Calculated properties

Compound & System & Functional & Remark & Lower limit of log10 of the uptake rate on Cu(111) over that on SiO2 (150 °C) & Lower limit of log10 of the uptake rate on Cu(111) over that on SiO2 (250 °C) & Lower limit of log10 of the uptake rate on Cu(111) over that on SiO2 (350 °C) & Upper limit of log10 of the uptake rate on Cu(111) over that on SiO2 (150 °C) & Upper limit of log10 of the uptake rate on Cu(111) over that on SiO2 (250 °C) & Upper limit of log10 of the uptake rate on Cu(111) over that on SiO2 (350 °C) \\
\hline
clean copper (111) versus OH-terminated amorphous SiO₂ (4.1 OH/nm²) & initial uptake of AlCl3 with no inhibitor, partial pressure of the precursor: 10 Pa & transition-state theory on optB88-vdW//r2SCAN+rVV10 (no better than guessing on published processes) & r2SCAN+rVV10 missed its lab check on sticking probabilities; first steps on ideal surfaces, not a film's selectivity; one patch of a glass that a learned potential made; the limits are for a further step that takes 1 s or no time; the reference surface relaxed to a lower form; the slab has a lower form; this approach missed its lab check on selectivity; uptake on Cu(111) may be too high; uptake on SiO2 may be too high & -3.8 & -6.1 & -7.6 & 0.0 & 0.0 & 0.0 \\